First-principles data

AM05 predicts that the (010) surface of MoGeO4 (Cmmm) (6.7 Å film) (remark: not the ground state; doubtful: the run may have ended in a false, metastable or unconverged electronic or spin state) has a density of electronic states g(E) within roughly 0.2 eV on either side of the Fermi level of 0.725 states/eV per atom and a max. atomic spin moment m_s of 0.001 μB.
PBE+D3 predicts that the (111) surface of bcc Au (3.7 Å film) has a density of electronic states g(E) within roughly 0.2 eV on either side of the Fermi level of 0.399 states/eV per atom.
r²SCAN+rVV10 predicts that the (010) surface of orthorhombic Mo1 P2 (Cmc2₁) (22.3 Å film) has a density of electronic states g(E) within roughly 0.2 eV on either side of the Fermi level of 0.198 states/eV per atom.
GGA-PBE gives the (001) surface of pyrite-type PdSe₂ (9.3 Å film) (remark: doubtful) a density of electronic states g(E) within roughly 0.2 eV on either side of the Fermi level of 0.461 states/eV per atom.
optB88-vdW gives the (101̄0) surface of trigonal Ir1 Te2 (P3̄m1) (3.4 Å film) a density of electronic states g(E) within roughly 0.2 eV on either side of the Fermi level of 1.565 states/eV per atom.
AM05 gives cubic Ge1 Ir1 Rh1 Zn1 (F4̄3m) a density of electronic states g(E) within roughly 0.2 eV on either side of the Fermi level of 0.457 states/eV per atom and a mean Fermi velocity ⟨v_F⟩ of 3.755 10⁵ m/s.
rVV10 gives the (0001) surface of WRu3 (P63/mmc) (8.6 Å film) a density of electronic states g(E) within roughly 0.2 eV on either side of the Fermi level of 1.040 states/eV per atom.
r²SCAN+rVV10 gives the (100) surface of orthorhombic Al2 Ba3 Si2 (Immm) (10.6 Å film) a density of electronic states g(E) within roughly 0.2 eV on either side of the Fermi level of 0.854 states/eV per atom.
SCC-DFTB (tight binding) gives the (110) surface of beta-tin Si (I4₁/amd) (21.9 Å film) a density of electronic states g(E) within roughly 0.2 eV on either side of the Fermi level of 0.420 states/eV per atom.
GGA-PBEsol predicts that Si2CGe (P-4m2) has a density of electronic states g(E) within roughly 0.2 eV on either side of the Fermi level of 0.122 states/eV per atom.
r²SCAN predicts that tetragonal Ni1 Si2 (I4/mcm) has a density of electronic states g(E) within roughly 0.2 eV on either side of the Fermi level of 0.251 states/eV per atom.
GGA-PBEsol gives the (010) surface of monoclinic Ge1 Si1 Ti1 (P2₁/c) (7.3 Å film) a density of electronic states g(E) within roughly 0.2 eV on either side of the Fermi level of 0.791 states/eV per atom.
GGA-PBE predicts that the (100) surface of monoclinic Al5 Co2 (C2/m) (12.6 Å film) has a density of electronic states g(E) within roughly 0.2 eV on either side of the Fermi level of 0.471 states/eV per atom.
GGA-PBE predicts that the (110) surface of TiMoSi4 (F222) (4.0 Å film) has a density of electronic states g(E) within roughly 0.2 eV on either side of the Fermi level of 0.608 states/eV per atom.
GGA-PBE predicts that the (101) surface of tetragonal As2 Ca1 Co2 (I4/mmm) (7.5 Å film) has a density of electronic states g(E) within roughly 0.2 eV on either side of the Fermi level of 0.623 states/eV per atom and a max. atomic spin moment m_s of 0.000 μB.
LDA gives the (010) surface of Pt2Mo-type VNi₂ (Immm) (7.0 Å film) a density of electronic states g(E) within roughly 0.2 eV on either side of the Fermi level of 1.224 states/eV per atom.
GGA-PBE gives the (100) surface of Zr2Ti3N5 (C2/m) (13.5 Å film) a density of electronic states g(E) within roughly 0.2 eV on either side of the Fermi level of 0.419 states/eV per atom.
GGA-PBE gives the (112̄0) surface of rhombohedral C1 K4 Se1 Zn1 (R3m) (8.3 Å film) (remark: doubtful) a density of electronic states g(E) within roughly 0.2 eV on either side of the Fermi level of 0.312 states/eV per atom.
rev-vdW-DF2 gives trigonal Nb1 Se1 Te1 (P3̄m1) a density of electronic states g(E) within roughly 0.2 eV on either side of the Fermi level of 0.981 states/eV per atom.
rev-vdW-DF2 predicts that the (110) surface of L10 PdPt (P4/mmm) (9.7 Å film) has a density of electronic states g(E) within roughly 0.2 eV on either side of the Fermi level of 1.813 states/eV per atom.
GGA-PBE predicts that the (11-20) surface of PtNiCuAl2 (P3m1) (4.1 Å film) has a density of electronic states g(E) within roughly 0.2 eV on either side of the Fermi level of 0.495 states/eV per atom.
GGA-PBE predicts that the (101) surface of anti-ThCr2Si2-type La₂BiO₂ (3.9 Å film) has a density of electronic states g(E) within roughly 0.2 eV on either side of the Fermi level of 0.465 states/eV per atom.
GGA-PBEsol gives the (001) surface of cubic In1 Se4 Ta4 Te4 (F4̄3m) (11.0 Å film) a density of electronic states g(E) within roughly 0.2 eV on either side of the Fermi level of 0.367 states/eV per atom.
WC predicts that the (0001) surface of hcp Y (8.4 Å film) has a density of electronic states g(E) within roughly 0.2 eV on either side of the Fermi level of 2.178 states/eV per atom.